Calculations on Co$_{3}$Ni$_{2}$Pd (space group #10) with DFT (PBEsol) yield a longitudinal speed of sound in a polycrystal of 6.151 km/s, a transverse speed of sound in a polycrystal of 3.352 km/s and an elastic Debye temperature of 497.0 K.
With hybrid DFT (HSE06), we obtain for Ba$_{2}$CuPt (space group #38) a longitudinal speed of sound in a polycrystal of 2.496 km/s, a transverse speed of sound in a polycrystal of 1.417 km/s and an elastic Debye temperature of 148.3 K.